ScNbIr2Sb2 in Pmn21 / r2SCAN meta-GGA / principal component of the electric field gradient at the scandium site 1.05 ×10²¹ V/m² / Sc-site field-gradient asymmetry parameter 0.20 / magnitude of the Sc quadrupole coupling constant 5.58 MHz / max. NQR freq. (Sc) 1.19 MHz / principal component of the electric field gradient at the niobium site 1.08 ×10²¹ V/m² / Nb-site field-gradient asymmetry parameter 0.76